Computed values

Task: estimate the PET-MAD-S 1.6 (machine-learned potential) result for monoclinic Zr6C5 (C2/m).
Answer: polycrystalline shear modulus in the Voigt-Reuss-Hill approximation 126.9 GPa, modulus of elasticity (Hill average) 303.2 GPa, Poisson's ratio (Voigt–Reuss–Hill average) 0.195, speed of sound (longitudinal, polycrystalline) 7.255 km s⁻¹, transverse wave speed cT in a polycrystalline solid 4.467 km s⁻¹ and Debye temperature ΘD from the average sound velocity 602.9 K

Task: estimate the MS1 result for Ti2InN (P63/mmc).
Answer: D(E) averaged from about 0.4 eV below to about 0.4 eV above EF 0.499 states/eV per atom

Task: estimate the LDA result for Br incorporated on the S sublattice in cubic WSTe (F-43m) (1 of 16 replaced) (remark: doubtful: the cells may differ in a second way, such as a distortion that only some of them made, so their differences needn't come from the stated change).
Answer: D(E) averaged from about 0.4 eV below to about 0.4 eV above EF 0.644 states/eV per atom

Task: estimate the MS1 result for Ag incorporated on the Pd sublattice (14-fold site) in orthorhombic Pd3B (Pnma) (dopant: Ag, 8.33%).
Answer: D(E) averaged from about 0.4 eV below to about 0.4 eV above EF 0.381 states/eV per atom

Q: What does HLE17 give for the (110) surface of tetragonal Ti3W2Zn (P4/mmm) (t_film = 9.0 Å)?
A: The calculated band gap is 0.0 eV.

Q: What does PBEsol give for trigonal HfNbInC (P-3m1)?
A: The softest optical mode frequency at q = 0 (negative if unstable) is 58.47 1/cm.

Q: What does MACE-MPA-0 (machine-learned potential) give for trigonal MgCd3Se3Te (P3m1)?
A: The atomic volume is 31 A^3/atom.

Q: What does r²SCAN+rVV10 give for Fe2Ir (C2/m)?
A: The ΔEf is -0.1 eV atom⁻¹.

Q: What does TM give for Ag incorporated on the Hg sublattice in orthorhombic ordered Mg0.5Hg0.5Te (Pmn21) (1 of 8 replaced) (remark: doubtful: it includes the strain energy of another functional's geometry)?
A: The substitution energy is 0.8 eV.

Q: What does PBEsol give for the (100) surface of tetragonal BaZrN2 (P4/nmm) (t_film = 10.3 Å)?
A: The electron affinity (EA) is 1.4 eV.

Q: What does HSE06 give for C substituting for B in SrIr2B2 (Fddd) (1 in 12)?
A: The D(E) averaged from about 0.4 eV below to about 0.4 eV above EF is 0.137 states/eV per atom.

Task: estimate the r²SCAN result for Y4AuCu2Zn (R-3m).
Answer: cell length a 4.971 Å and c lattice constant 24.51 Å

Q: What does TM give for the (010) surface of orthorhombic TlCNS (Pbcm) (t_film = 6.7 Å)?
A: The electron affinity (EA) is 3.5 eV.

Task: estimate the OFR2 result for monoclinic ordered Sn0.125Ge0.875 (C2/m).
Answer: D(E) averaged from about 0.4 eV below to about 0.4 eV above EF 0.045 states/eV per atom

Q: What does PBEsol give for a neutral In-on-Al antisite in In3AlSb4 (Pm) (32-atom cell, from the pure elements)?
A: The formation energy E_f is 0.0 eV.

Q: What does r²SCAN give for Br incorporated on the O sublattice in pyrite-type RuO2 (1 of 16 replaced)?
A: The substitution energy is 4.8 eV.

Task: estimate the r²SCAN result for a neutral Sc vacancy (12-fold site) in Sc5InAl2 (I4/mcm) (32-atom cell).
Answer: mean radial displacement of the defect's first coordination shell (positive outward) -0.093 Å and max. displacement of host atoms 0.581 Å

Q: What does vdW-DF3-opt2 give for a neutral Al vacancy in trigonal Y3CuAl3Ge2 (P31m) (27 atoms per supercell)?
A: The D(E) averaged from about 0.4 eV below to about 0.4 eV above EF is 0.452 states/eV per atom.

Task: estimate the LDA result for Bi incorporated on the In sublattice (site 1 of 2) in rhombohedral In3Te4 (R-3m) (1 of 12 replaced).
Answer: D(E) averaged from about 0.4 eV below to about 0.4 eV above EF 0.292 states/eV per atom

Q: What does r²SCAN give for orthorhombic PdPt2Pb7 (Fmm2)?
A: The average distance from Pd to its 9 nearest neighbors is 2.983 Å.

Task: estimate the BEEF-vdW result for O incorporated on the C sublattice in tetragonal MgScZr2C (P4/mmm) (1 of 6 replaced).
Answer: D(E) averaged from about 0.4 eV below to about 0.4 eV above EF 0.644 states/eV per atom

Task: estimate the HSE06 result for K incorporated on the Sr sublattice in tetragonal Sr2FeReO6 (1 of 6 replaced) (remark: doubtful).
Answer: net spin magnetisation per cell 10 Bohr magnetons and largest local spin magnetic moment μ_spin 4.095 Bohr magnetons

Task: estimate the GAM result for a (110)-oriented slab of ScPt (approximately 14 Å thick).
Answer: electron work function 3.5 eV

Q: What does HSE06 give for C substituting for S in Zr3N2S (P63/mmc) (1 in 6)?
A: The D(E) averaged from about 0.4 eV below to about 0.4 eV above EF is 0.272 states/eV per atom.